DFT results

Within PET-OMat-S (machine-learned potential), CuNiSn in P42/mmc is found to have a C44 of 53.23 GPa, a polycrystalline Poisson's ratio ν (Hill average) of 0.331, a vL (polycrystal) of 4.529 km s⁻¹, a speed of sound (shear waves, polycrystal) of 2.275 km s⁻¹ and a θD from elastic constants of 297.9 K.